Crystal & Symmetry & Method & Calculated min. direct gap [eV] \\
\hline
Mn$_2$FeO$_6$ & P-42$_1$m & r²SCAN+U & 0.62 \\